DFT results

## tetragonal Rh₂LaBaN₂ (P4̄m2)
r2SCAN results
quadrupole coupling size (La): 25.5 MHz
highest NQR line (La): 5.47 MHz
field gradient Vzz (Rh): -14.2 ×10²¹ V/m²
field gradient's asymmetry (Rh): 0.00
field gradient Vzz (N): -3.08 ×10²¹ V/m²
field gradient's asymmetry (N): 0.22

## monoclinic V₂Sm₅O₁₂ (C2/m)
r2SCAN+U results
distance to the next valence band of its spin: 0.91 eV